Simulation summary

rhombohedral dibismuth triselenide, interstitial H atom by HSE06 hybrid DFT → (+/0) level relative to the valence band maximum 0.79 eV, (+/0) level's depth below the conduction band minimum 0.00 eV
pentacene (C₂₂H₁₄) [P2₁], missing H atom, Wyckoff site 2a, x = 0.28, y = 0.11, z = 0.93 by r²SCAN+rVV10 with HSE06 band edges → (0/-) level relative to the valence band maximum 2.49 eV, (0/-) level's depth below the conduction band minimum 0.48 eV
Cu2CdSiSeS3 [Cm], Se vacancy by DD-RSH-CAM → (2+/0) level relative to the valence band maximum 0.75 eV, (2+/0) level's depth below the conduction band minimum 1.91 eV, (0/-) level relative to the valence band maximum 2.36 eV, (0/-) level's depth below the conduction band minimum 0.30 eV, (-/2-) level relative to the valence band maximum 2.64 eV, (-/2-) level's depth below the conduction band minimum 0.02 eV
orthorhombic beryllium silicon nitride, native N interstitial by HSE06 hybrid DFT → (3+/2+) level relative to the valence band maximum 0.05 eV, (3+/2+) level's depth below the conduction band minimum 6.46 eV, (2+/+) level relative to the valence band maximum 0.59 eV, (2+/+) level's depth below the conduction band minimum 5.91 eV, (+/0) level relative to the valence band maximum 2.21 eV, (+/0) level's depth below the conduction band minimum 4.29 eV
LiInMo3O8 [P3m1], In on Mo's site by r²SCAN with HSE06 band edges (remark: further charges may be stable) → (+/0) level relative to the valence band maximum 1.17 eV, (+/0) level's depth below the conduction band minimum 1.51 eV, (0/-) level relative to the valence band maximum 2.01 eV, (0/-) level's depth below the conduction band minimum 0.67 eV
CdAl4As4Se [R3m], As on Se's site by r²SCAN with HSE06 band edges (remark: further charges may be stable) → (0/-) level relative to the valence band maximum 0.72 eV, (0/-) level's depth below the conduction band minimum 1.52 eV
Si2(CN2)N2 [Aea2], As on Si's site by r²SCAN with HSE06 band edges (remark: further charges may be stable) → (0/-) level relative to the valence band maximum 2.60 eV, (0/-) level's depth below the conduction band minimum 3.17 eV
wurtzite cadmium(II) telluride, missing Cd atom by HSE06 hybrid DFT (remark: further charges may be stable) → (2+/0) level relative to the valence band maximum 0.24 eV, (2+/0) level's depth below the conduction band minimum 1.37 eV, (0/2-) level relative to the valence band maximum 0.56 eV, (0/2-) level's depth below the conduction band minimum 1.05 eV
alpha-quartz SiO2 [P3221], As on Si's site next to a vacancy of Si by PBE0 (remark: As_Si–v_Si(+1) may not be converged) → (+/0) level relative to the valence band maximum 2.87 eV
chalcopyrite AgAlSe2 [I-42d], Se on Al's site by HSE06 hybrid DFT → (+/0) level relative to the valence band maximum 0.76 eV, (+/0) level's depth below the conduction band minimum 1.54 eV, (0/-) level relative to the valence band maximum 1.13 eV, (0/-) level's depth below the conduction band minimum 1.18 eV, (-/3-) level relative to the valence band maximum 2.27 eV, (-/3-) level's depth below the conduction band minimum 0.03 eV
monoclinic zirconium(IV) oxide [P2₁/c], Sb at the Zr position by HSE06 hybrid DFT → (+/-) level relative to the valence band maximum 3.17 eV, (+/-) level's depth below the conduction band minimum 2.08 eV
Cd₂TeSe [I4̄2d], N at the Se position by r²SCAN+rVV10 with HSE06 band edges → (0/-) level relative to the valence band maximum 0.05 eV, (0/-) level's depth below the conduction band minimum 1.42 eV